First-principles data

- AlWO$_{4}$ in C2/m, monoclinic: r2SCAN bulk elastic modulus 266 GPa
- Ti5W4Al2B4C5 in P63/mmc: r2SCAN bulk elastic modulus 249 GPa
- Hf$_{2}$Ti$_{10}$Mo$_{4}$N$_{15}$ in I4/mmm, tetragonal: r2SCAN bulk elastic modulus 301 GPa
- Zn$_{20}$Ge$_{2}$Si$_{18}$AsN$_{39}$ in P1, triclinic: r2SCAN bulk elastic modulus 204 GPa
- CsNb4S4Ta10W12 in P4/mmm: r2SCAN bulk elastic modulus 121 GPa
- La$_{2}$SnS$_{5}$ in Pbam, orthorhombic: r²SCAN+rVV10 bulk elastic modulus 82 GPa
- Zr3Ge2Sb4 in Pmm2: r2SCAN bulk elastic modulus 100 GPa
- Sr5Ag2Bi5 in C2/m: r²SCAN+rVV10 bulk elastic modulus 38 GPa
- Sr$_{5}$LaV$_{2}$O$_{7}$N$_{3}$ in P2$_{1}$, monoclinic: r2SCAN bulk elastic modulus 73 GPa
- Cu$_{5}$Sn$_{4}$ in P2$_{1}$/c, monoclinic: r2SCAN bulk elastic modulus 95 GPa
- Rb2CoTe3O12 in Pmna: r²SCAN+U bulk elastic modulus 124 GPa
- InAsSe$_{3}$ in P2$_{1}$/m, monoclinic: r²SCAN+rVV10 bulk elastic modulus 36 GPa